Computed values

crystal; system; method; remark; result
a-HfO2 (6.7 OH/nm²); "tetraisopropoxohafnium adsorbed on a full inhibitor layer of aniline (bound by aniline + OH* → C6H6N* + H2O; 4.2 per nm²), less one molecule per cell,, 1.19 nm² of surface per supercell"; transition-state theory on ωB97M-V//r²SCAN+rVV10; "not checked against measurements; crowded by its periodic images; one patch of a glass that a learned potential made; with estimated vibrations"; "Arrhenius activation energy of molecular desorption at 250 °C 1.16 eV; log10 of the molecular desorption rate constant in s⁻¹ at 150 °C 6.1; log10 of the molecular desorption rate constant in s⁻¹ at 250 °C 8.7; log10 of the molecular desorption rate constant in s⁻¹ at 350 °C 10.5"
TiN (100), bare; TiBr4 adsorbed, 1.16 nm² of surface per supercell; transition-state theory on rev-vdW-DF2//r²SCAN+rVV10; not checked against measurements; "Arrhenius activation energy of molecular desorption at 250 °C 3.67 eV; log10 of the molecular desorption rate constant in s⁻¹ at 150 °C -25.5; log10 of the molecular desorption rate constant in s⁻¹ at 250 °C -17.1; log10 of the molecular desorption rate constant in s⁻¹ at 350 °C -11.4; log10 of the molecular desorption rate constant in s⁻¹ at 450 °C -7.4"